fcc Al(111) with a thin Ta capping layer prepared by melt-quenching, layer of 29 atoms per nm², mean of 2 samples, 111 Å² surface cell by DFT-r2SCAN (remark: a learned potential made the layer) -> mean Al-Ta nearest-neighbour distance for bonds between added atoms and the substrate 2.87 Å
CsCl-structured IrAl(110) with a thin TaN capping layer made by melt-quenching, layer of 43 atoms per nm², mean of 2 samples, 101 Å² surface cell by DFT-r2SCAN (remark: a learned potential made the layer) -> mean Al-Ta nearest-neighbour distance for bonds between added atoms and the substrate 2.92 Å, mean Ir-Ta nearest-neighbour distance for bonds between added atoms and the substrate 2.88 Å